crystal	symmetry	system	method	remark	result
Si-H bond of SiH3-H broken by aqueous OH⁻ in the presence of N(CH3)4⁺	-	3 more waters included explicitly, 1 mol dm⁻³ etchant with its components already associated, proceeds associatively	ωB97M-V/C-PCM//B3LYP-D4	this method missed its lab check; the change with temperature is unreliable; rough, as its top isn't a saddle	log10 of the Eyring rate per bond in s⁻¹ (80 °C, 1 mol/L of preassociated etchant) 4.8
bare Pt(111)	-	ordered monolayer of the phosphonic acid C6H7O3P (R-PO(OH)2 → RPO3H* + ½ H2, R = phenyl), 5 molecules per nm², 2 per cell	r2SCAN+rVV10 on rev-vdW-DF2 geometries	not checked against measurements; includes a rearrangement of the surface	reaction energy per molecule (from the uncoated surface and the gas, negative if favourable) -1.45 eV
otherwise bare Ge(001)-(2×1)	-	reaction SbH* → Sb* + H* (decomposition of an adsorbed fragment; the group's H moves to a surface Ge atom that is two bonds from its site) bridging the two atoms of one dimer (Ge and Ge), surface cell area 2.56 nm²	rev-vdW-DF2//r2SCAN+rVV10	r2SCAN+rVV10 missed its lab check on barriers	activation barrier 0.75 eV; reverse barrier 0.62 eV
4H-SiC	P63mc	Cl on C's site next to Sc on Si's site, 4H polytype, charge 0, on the C site with 4 Si at 1.89 Å and the Si site with 4 C at 1.88 to 1.89 Å, atom: Cl with 3 Si at 2.23 to 2.65 Å and 1 Sc at 2.47 Å, part of the defect	r2SCAN ΔSCF	such values missed their lab check, which had only other elements	core-level Cl 2p binding-energy shift (relative to Cl on C's site at charge +3) -1.85 eV; initial-state part of the Cl 2p shift (relative to Cl on C's site at charge +3) -1.95 eV; final-state (screening) part of the Cl 2p shift (relative to Cl on C's site at charge +3) 0.10 eV
Al3Sc (scandium trialuminide)	#221	L12, balanced biaxial stretching of the (100) plane (equal strains), normal direction free to relax	r²SCAN	past the first instability in r2SCAN	in-plane normal stress (along [010], at the highest stress, positive in tension) 12.4 GPa; in-plane normal stress (perpendicular to [010] in the plane, at the highest stress, positive in tension) 12.4 GPa; shortest Al-Sc distance (among the unstrained crystal's neighbours, at the highest stress) 2.96 Å; longest Al-Sc distance (among the unstrained crystal's neighbours, at the highest stress) 3.18 Å; shortest Al-Al distance (among the unstrained crystal's neighbours, at the highest stress) 2.96 Å; longest Al-Al distance (among the unstrained crystal's neighbours, at the highest stress) 3.18 Å
elementary step CH2NH* → CHNH* + H* on the Al/Cu-terminated θ-CuAl2(101) surface	-	-	rev-vdW-DF2	-	C-H distance in the transition state (breaking bond) 1.62 Å; magnitude of the transition state's imaginary frequency (rigid slab) 827 cm-1; net Bader charge on the adsorbate in the transition state -1.36 e; zero-point correction to the forward barrier -0.19 eV
the gas-phase ligand exchange SiBr3CH3 + Al(CH3)3 → SiBr2(CH3)2 + Al(CH3)2Br	-	-	r2SCAN-D4//ωB97X-D3(BJ)	not checked against measurements	activation enthalpy at 298 K (from separated reactants, singlet path) 75.1 kJ/mol
an intermediate of the gas-phase protolysis Ti(N(CH3)2)3Cp + HI → Ti(N(CH3)2)2CpI + HN(CH3)2	-	singlet, whose only reacting bonds are the old Ti-N and the new H-N	ωB97X-D3(BJ)	-	entropy at 298 K and 1 bar relative to the separated reactants -164.7 J/(mol K); total Hirshfeld charge on the first reactant's atoms 0.52 e
rearranged form of amorphous HfO2 with F, then modified (added HF: 1.7 per nm²)	-	recoil ejection of HfF from the surface, outward-normal kick to HfF (4× Hf-F, 1× Hf-O surface bonds, Hf at −1.84 Å relative to the highest atom), 1.19 nm² cell area, 0 K, one trajectory, 12.23 eV recoil, fragment comprising the kicked atoms and ligands that remained bound to them, less any that dissociated	r2SCAN molecular dynamics	may be off, as the trajectory didn't conserve energy well; a learned potential made the glass	magnetic moment within the departing fragment's atomic spheres (at 191.8 fs) 0.00 μB; magnetic moment within the departing fragment's atomic spheres (at 250.3 fs) 0.00 μB; magnetic moment within the departing fragment's atomic spheres (at 305.8 fs) 0.00 μB; magnetic moment within the departing fragment's atomic spheres (at 368.8 fs) 0.00 μB
gas-phase reaction CoCp2 + Si(NH2)4 → Co(NH2)Cp + Si(NH2)3(cyclo[CHCHCHCHCH])	-	second reactant: a molecular model of an amino group; surface modeled: silicon nitride	transition-state theory with Eckart tunneling on ωB97M-V//ωB97X-D3(BJ)	not checked against measurements; another of the model's groups binds in the highest saddle, which may lie too low; needs a change of spin, so may be far slower; a path in another spin may be far faster	log10 of the rate constant in cm³ molecule⁻¹ s⁻¹ (100 °C, quartet path, high-pressure limit) -31.8; log10 of the rate constant in cm³ molecule⁻¹ s⁻¹ (200 °C, quartet path, high-pressure limit) -28.3; log10 of the rate constant in cm³ molecule⁻¹ s⁻¹ (300 °C, quartet path, high-pressure limit) -26.0; log10 of the rate constant in cm³ molecule⁻¹ s⁻¹ (400 °C, quartet path, high-pressure limit) -24.4
initially bare β-Si3N4(10-10), after adsorbing 3.0 H per nm²	-	reaction H(g) → H(surface), 1.32 nm² cell	r2SCAN+rVV10	not checked against measurements; a rebuilt layer, which a real surface needn't reach	mean reaction energy (from zero up to this coverage) -4.02 eV
HfO2/SiO2 on Si0.75Ge0.25(001) pseudomorphically strained to Si	-	Ge atom (bonded to 2 Si at 2.33 to 2.35 Å, 1 Ge at 2.42 Å and 1 Sb at 2.60 Å; bonded to the added Sb; 1.9 Å into the Si0.75Ge0.25 from the Si0.75Ge0.25/SiO2 interface at the channel's lower face) at a Si dangling bond (backed by two Ge and one Si) with Sb in place of the Si (charge 0; 0.2 Å into the Si0.75Ge0.25 from the Si0.75Ge0.25/SiO2 interface at the channel's lower face) in a stack	HSE06 ΔSCF	atoms' shifts narrowly missed their lab check; one small model of the interface; the alloy is an ordered stand-in	core-level Ge 2p binding-energy shift (relative to the mean line inside the Si0.75Ge0.25 without the defect) -0.10 eV